With r2SCAN with semicore states, we obtain for an O atom (bonded to 2 Ga and 1 Zn at 1.85 to 2.00 Å) in amorphous Ga-Zn oxide (Ga:Zn = 1:1) (defect-free, quenched sample 8) (remark: such values missed their lab check; a learned potential made the glass) a ¹⁷O quadrupolar coupling constant C_Q of 5.33 MHz.